Crystal & Space group & Theory & D$_{calc}$ [g/cm³] & Formation energy ΔE$_{cp}$ relative to the most competing phases [meV per atom] & Cohesive energy (E$_{coh}$) [eV/atom] \\
\hline
gadolinium tantalum niobium oxide (Gd$_{12}$TaNb$_3$O$_{28}$) & C2/m & r²SCAN & 7.73 & 3 & 7.09 \\